Compound & Space group & Case & Theory & Remark & eQV_zz/h at the ¹⁷O nucleus [MHz] & Spin density integrated over the atom's Voronoi cell [electrons] \\
\hline
α-quartz O₂Si & No. 154 & Si vacancy, charge -3, spin 1/2, about C1 symmetry, nucleus: O with 1 Si at 1.57 Å, 2.35 Å from the atom with the most spin & r2SCAN on HSE06 geometries & HSE06, which gave the structure, may spread the hole too far & -5.06 & 0.304 \\
wurtzite OZn & No. 186 & N substitutional on O, charge +1, spin 1, about C1 symmetry, nucleus: O with 4 Zn at 1.96 to 1.99 Å, 3.12 Å from the atom with the most spin & r2SCAN on HSE06 geometries & this charge is never the stable one & -0.59 & 0.043 \\
monoclinic HfO₂ & - & Co substitutional on Hf, charge -2, spin 3/2, about C1 symmetry, nucleus: O with 2 Hf at 1.98 to 2.00 Å and 1 Co at 2.16 Å, 2.16 Å from the atom with the most spin & r2SCAN on HSE06 geometries & - & -0.40 & 0.049 \\
theta-Al₂O₃ & No. 12 & aluminum–oxygen divacancy, charge +1, spin 1, on the Al site with 4 O at a mean 1.77 Å and the O site with 3 Al at a mean 1.83 Å, about C1 symmetry, nucleus: O with 3 Al at 1.79 to 1.94 Å, 4.8 Å from the atom with the most spin & r2SCAN on HSE06 geometries & - & -6.04 & 0.452 \\